With rev-vdW-DF2, we obtain for B2InN3 (Amm2) a formation energy of -0.40 eV per atom.

With SevenNet-0 (machine-learned potential), we obtain for Ba3O9TaTi2 (P4/mmm) a formation energy of -3.09 eV per atom.